tetragonal ordered BaIn₃.₅Al₀.₅ [P-4m2], neutral vacant In site (Va_In) (site 3 of 5), 30 atoms per supercell | DFT (r2SCAN) | avg. 1NN radial relaxation around the defect (+ outward, − inward) -0.247 angstrom | displacement d_max of the most displaced host atom 0.248 angstrom
tetragonal ordered Zr₀.₂₅Ti₀.₇₅Au [P4mm], neutral interstitial O (Oᵢ), 32-atom supercell, elemental reference states | DFT-PBEsol | defect formation enthalpy ΔH_f -4.51 eV